Simulation summary

According to r2SCAN, the V-N pair (V on Cu's site and interstitial N) in Cu (Fm-3m) (108-site supercell, 4.08 Å apart, sharing 1 host neighbour, N beside 6 Cu) has a shortest N-Cu distance of 1.90 Å.